{"formula": "orthorhombic TaSi", "sg": "#63", "xc": "CHGNet 0.3.0 (machine-learned potential)", "wavenumber of the lowest-lying optical phonon at the Brillouin zone centre (negative if imaginary) [1/cm]": 70.65}